wurtzite AlN (P63mc), Ca on Al's site next to interstitial H, charge -1, spin 1/2, about Cs symmetry, nucleus: N with 3 Al at 1.82 to 1.85 Å and 1 Ca at 2.21 Å, 2.13 Å from the atom with the most spin, mean of 2 alike; HSE06 hybrid DFT (remark: this charge is never the stable one); principal component of A(¹⁴N) with the smallest absolute value: 11.4 MHz; intermediate-magnitude principal value of the ¹⁴N hyperfine tensor: 11.4 MHz; ¹⁴N HFC tensor principal value of greatest magnitude: 29.4 MHz; core contribution to A_iso(¹⁴N): -5.71 MHz